Computed values

At the r2SCAN level, Rb2CaThS4 (#10) shows a mean electron mass of 0.78 m_e.
At the r2SCAN level, ordered In0.5Al0.5P (#160) (+3% equibiaxial strain in (11-20), other strain components zero) shows a static permittivity of 11.6.
At the HSE06 level, Co3Pt3Ni2 (#69) shows a volume of 13.5 Å³/atom.
At the r2SCAN level, Al2PAs (P-4m2) shows a lattice constant a of 3.940 Å, a lattice constant c of 5.573 Å, a density of 3.068 g/cm³, a mean distance to the nearest neighbour of 2.400 Å, a shortest distance from As to its first shell of neighbours of 2.440 Å and a longest distance from As to its first shell of neighbours of 2.440 Å.